First-principles data

Crystal  Space group  Case  Theory  Remark  Result
ordered W0.5Mo0.5Te2  No. 187  -  HSE  -  theoretical largest Eg near the Fermi energy 1.160 eV; theoretical energy gap between occupied and unoccupied states 1.160 eV
Zr3GeO8  No. 121  substitutional tantalum impurity at the zirconium site (Ta(Zr)) (4-fold site), 1 in 6  r²SCAN  -  cell spin magnetic moment 1 μB; highest spin magnetic moment among all atomic sites 0.630 μB
CdHgAsI  No. 160  (11-20) surface, 4.6 Å film  PET-OMAD-S (machine-learned potential)  -  surface formation energy 0.15 J/m2
WMo2  No. 69  (100) surface, 6.3 Å film  r²SCAN  -  workfunction 3.93 eV
ordered YSc0.5Al0.5N2  No. 8  -  GGA-PBEsol  -  V/N 14.7 Å³ per atom
ordered Hf0.5Zr0.5Se2  -  neutral hafnium-site vacancy (V(Hf)) in a sheet, 24-atom cell, from the pure elements  r²SCAN  -  formation energy 7.55 eV
ordered Si0.5Ge0.5  No. 156  -  PET-OMAD-S (machine-learned potential)  -  V/N 21.3 Å³ per atom
TiSn3S7Se  No. 8  substitutional indium impurity at the tin site (In(Sn)) (next to 6 S), 1 in 6  DFT-LDA  doubtful: it includes the strain energy of another functional's geometry  energy of substitution 0.47 eV
NiCu2  No. 139  -  GGA-PBE  doubtful  density of states within about 0.4 eV of the Fermi energy 0.763 states/eV per atom
ordered Zr0.5Ti0.5GeSi  No. 22  -  AM05  -  theoretical bandgap energy 0.00 eV
Pt5PdSi3  C2  -  GGA-PBE  -  lowest optical phonon frequency at Γ (imaginary shown as negative) 76.77 1/cm
Zr2Nb3CN4  No. 8  neutral niobium-on-zirconium antisite defect (Nb(Zr)) (next to 6 N), 30-atom cell, from the pure elements  r²SCAN  doubtful: it includes the strain energy of another functional's geometry  formation energy 1.59 eV